With r2SCAN meta-GGA, we obtain for N substituting for C (site 3 of 5) in SnSi4C5 [R3m] (6.67% N) (remark: doubtful) a net μ_spin per cell of 0.250 μB and a maximum spin magnetic moment on a single atom of 0.019 μB.

Calculations on a (110) slab of zinc blende Si0.5Ge0.5 (film thickness: 7.9 Å, termination: H) with DFT (PBE) yield an electron affinity of 3.3 eV.

Calculations on aluminium tantalate (AlTaO4) [#13] with DFT (PBE) yield an a-axis length of 4.562 Å, a cell length b of 5.516 Å, a unit cell dimension c of 4.930 Å, a D_calc of 7.280 g/cc, an average nearest-neighbor distance of 1.917 Å and a β (conventional cell) of 91.16 deg. As measured, AlTaO4 (alumotantite, Pbcn) has a density of 7.47 g/cm³.

With DFT (PBEsol), we obtain for a (100) slab of In2GaAs3 [#119] (6.3 Å slab) an electron affinity of 4.7 eV.

Calculations on bcc iron with DFT (PBEsol) yield a near-Fermi-level density of states (DOS, window half-width ≈ 0.2 eV) of 0.940 states/eV per atom, an average band velocity magnitude at EF of 4.143 10⁵ m/s, a degree of spin polarisation around EF of 46.45 % and a maximum spin magnetic moment on a single atom of 2.122 μB. Measurements on Fe (Im-3m) find an ordered moment of 2.18 μB (for Fe, net of 3d and 4s parts, neutron diffraction).

With MACE-MPA-0 (machine-learned potential), we obtain for the point defect P_{S} (next to 3 Sb) in SbNbS4 [#187] (1-in-16 replacement) (remark: doubtful: it includes the strain energy of another functional's geometry) a substitution energy E_sub of 1.0 eV.

With DFT (PBE), we obtain for VFeB2 [#38] a magnetic moment per atom of 0.4 μ_B/atom.

With r2SCAN meta-GGA, we obtain for a (11-20) slab of ordered Ga0.5Al0.5Bi [#156] (6.7 Å slab) a specific surface energy of 0.4 J m⁻².